Computed values

formula & system & method & remark & result \\
\hline
single GaSe-type InS layer on a single ZrSe$_2$ layer in antiparallel orientation and AbC AccA registry & stacking listed bottom to top, anions in uppercase, layers strained to a common in-plane lattice constant & r2SCAN+rVV10 & not checked against measurements & calculated band-gap energy 0.93 eV \\
HfO$_2$:(Sc,H) in the polar Pca2₁ phase, 3.12% cation-site Sc and 1.56% anion-site H & stress-free, Hf$_{31}$ScO$_{63}$H SQS supercell, one configuration & HSE06 on r2SCAN+rVV10 geometries & not checked against measurements & calculated band-gap energy (counting any defect levels) 5.97 eV \\
B3-type AlN with cation-site occupancies of 4.17% Be and 4.17% Si & stress-free, Al$_{44}$Be$_2$Si$_2$N$_{48}$ SQS supercell, one configuration & HSE06 on r2SCAN+rVV10 geometries & this method missed its lab check & calculated band-gap energy (counting any defect levels) 3.97 eV \\
monoclinic (P21/c) HfO2 with Ba on 6.25% of the cation sites and compensating vacancies on 3.12% of the O sites & clamped to the polar phase's (111) plane at +2% biaxial strain, in its own lowest orientation, one quasi-random Hf30Ba2O62 cell & DFT-LDA & not checked against measurements; the monoclinic phase is strongly distorted & calculated band-gap energy (counting any defect levels) 3.91 eV \\
gadolinium-doped HfO$_2$ in the polar Pca2_1 phase, Gd on 6.25% of cation sites with compensating V_O on 1.56% of O sites & epitaxial constraint: polar phase (111), biaxial strain +2%, orientation of lowest energy for this phase, 1 SQS, Hf$_{30}$Gd$_2$O$_{63}$ & DFT-LDA & not checked against measurements; 4f levels left out & calculated band-gap energy (counting any defect levels) 3.45 eV \\
Gd-substituted Pbca ZrO$_2$ (antipolar orthorhombic), Gd/(all cations) = 12.5%, compensating O vacancy site fraction = 3.12% & epitaxial constraint: polar phase (111), biaxial strain +2%, orientation of lowest energy for this phase, 1 SQS, Zr$_{28}$Gd$_4$O$_{62}$ & HSE06 on r2SCAN+rVV10 geometries & not checked against measurements; 4f levels left out & calculated band-gap energy (counting any defect levels) 5.24 eV \\
coherent rutile TiO$_2$/ZrO$_2$ multilayer with periodic (101) stacking & 2 + 2 cation planes per period, cell relaxed to zero stress, P21/c & HSE06 on r2SCAN+rVV10 geometries & not checked against measurements & calculated band-gap energy 3.89 eV \\
parallel bilayer of H-WTe2 on GaS in AbbA BcB stacking & stacking listed bottom to top, anions in uppercase, layers strained to a common in-plane lattice constant & rev-vdW-DF2 & not checked against measurements & calculated band-gap energy 1.00 eV \\
polar Pca2₁ phase of HfO$_2$ with 12.5 cat.% Ce & -2% biaxially strained (001) film, disorder represented by a single Hf$_{28}$Ce$_4$O$_{64}$ SQS, concerted polarization flip via Pbcm as the oxygens pass between cations from one side of their plane to the other & HSE06 on r2SCAN+rVV10 geometries & - & calculated band-gap energy (at the transition state) 3.88 eV \\
Zn/Hf co-substituted Al$_{0.75}$Sc$_{0.25}$N in the layered hexagonal phase, kept flat, with cation-site fractions of 4.17% and 4.17%, respectively & stress-free, Al$_{32}$Sc$_{12}$Hf$_2$Zn$_2$N$_{48}$ SQS supercell, one configuration & HSE06 on r2SCAN+rVV10 geometries & this method missed its lab check & calculated band-gap energy (counting any defect levels) 2.99 eV \\
perovskite-phase CaTiO$_3$ with 1 zinc and 2 tantalum co-substituted for titanium in every 8 formula units & relaxed to zero stress, lowest-energy configuration sampled, SG P1 & HSE06 on r2SCAN+rVV10 geometries & not checked against measurements & calculated band-gap energy 3.33 eV \\
planar-constrained hexagonal h-Al$_{0.75}$Sc$_{0.25}$N doped with Si on 6.25% of cation sites and charge-balanced by 2.08% cation vacancies & wz (0001) in-plane lattice, ε$_∥$ = +3%, 1 SQS, Al$_{32}$Sc$_{12}$Si$_3$N$_{48}$ & HSE06 on r2SCAN+rVV10 geometries & this method missed its lab check & calculated band-gap energy (counting any defect levels) 3.07 eV \\
(Zn, Sb) co-doped anatase TiO$_2$ (4 Zn_Ti + 8 Sb_Ti in 12 f.u.) & most stable configuration found, cell and ions fully relaxed, Cm symmetry & DFT-LDA & not checked against measurements & calculated band-gap energy 0.73 eV \\
cation–anion co-doped tetragonal Hf$_{0.5}$Zr$_{0.5}$O$_2$ (P42/nmc) with Y on 12.5% of cation sites and F on 6.25% of anion sites & stress-free, Hf$_{14}$Zr$_{14}$Y$_4$O$_{60}$F$_4$ SQS supercell, one configuration & HSE & not checked against measurements; the tetragonal cell is distorted, and is tetragonal only on average & calculated band-gap energy (counting any defect levels) 5.72 eV \\
polar Pca2₁ phase of ZrO$_2$ with 12.5 cat.% Ce & epitaxial constraint: polar phase (001), biaxial strain -2%, orientation of lowest energy for this phase, 1 SQS, Zr$_{28}$Ce$_4$O$_{64}$ & r²SCAN & not checked against measurements & calculated band-gap energy (counting any defect levels) 2.29 eV \\
perovskite BaZrO$_3$ with 1 Mg substituting for Zr and 1 O vacancy per 8 formula units & lowest-energy arrangement identified, zero stress, space group P4mm & DD-PBE0 on r2SCAN+rVV10 geometries & not checked against measurements; its symmetry isn't settled & calculated band-gap energy 4.64 eV \\
AcBbA BcCaB-stacked bilayer In$_2$S$_3$ (α-In$_2$Se$_3$ structure) with the tetrahedral sides facing each other & under -4% biaxial strain, stacking listed bottom to top, anions in uppercase & HSE06 on r2SCAN+rVV10 geometries & not checked against measurements; a layer's own planes slip at some shifts, so it may keep its form only by symmetry & calculated band-gap energy 1.84 eV \\
rock salt-type GaN:Cr (16.7% of cations) & stress-free, Ga$_{40}$Cr$_8$N$_{48}$ SQS supercell, one configuration & r2SCAN+rVV10 & the same calculation in HSE06 missed its lab check; an electronic state is unsure & calculated band-gap energy (counting any defect levels) 1.23 eV \\
La,Ta-codoped polar orthorhombic Hf$_{0.5}$Zr$_{0.5}$O$_2$ (Pca2₁) with 6.25% La and 6.25% Ta on the cation sites & epitaxial constraint: polar phase (001), biaxial strain -2%, orientation of lowest energy for this phase, 1 SQS, Hf$_{14}$Zr$_{14}$La$_2$Ta$_2$O$_{64}$ & GGA-PBEsol & not checked against measurements & calculated band-gap energy (counting any defect levels) 3.61 eV \\
Sc-substituted Pbca Hf$_{0.25}$Zr$_{0.75}$O$_2$ (antipolar orthorhombic), Sc/(all cations) = 12.5%, compensating O vacancy site fraction = 3.12% & stress-free, Zr$_{21}$Hf$_7$Sc$_4$O$_{62}$ SQS supercell, one configuration & r²SCAN & not checked against measurements & calculated band-gap energy (counting any defect levels) 4.15 eV \\
an antiparallel bilayer of H-WTe2 on SnS2 in AbC BaB stacking & sites lettered from the bottom, anions in capitals, strained to a common lattice & HSE06 on r2SCAN+rVV10 geometries & not checked against measurements; rough, as the gap is nearly or fully closed & calculated band-gap energy 0.15 eV \\
4-layer GaS with AbbA BccB CaaC BccB stacking & stacking sequence read from the bottom up, capital letters denote anions & optB86b-vdW & not checked against measurements & calculated band-gap energy 1.79 eV \\
a bilayer of α-In2Se3-type Ga2Te3 (fourfold side down) in AbBcA CaAbC stacking & sites lettered from the bottom, anions in capitals & rev-vdW-DF2 with spin-orbit coupling & not checked against measurements; rough, as the gap is nearly or fully closed; a layer's own planes slip at some shifts, so it may keep its form only by symmetry; a negative gap means that bands overlap & calculated band-gap energy -0.11 eV \\
Ga-substituted Pbca Hf$_{0.75}$Zr$_{0.25}$O$_2$ (antipolar orthorhombic), Ga/(all cations) = 12.5%, compensating O vacancy site fraction = 3.12% & stress-free, Hf$_{21}$Zr$_7$Ga$_4$O$_{62}$ SQS supercell, one configuration & r2SCAN+rVV10 & not checked against measurements & calculated band-gap energy (counting any defect levels) 4.35 eV \\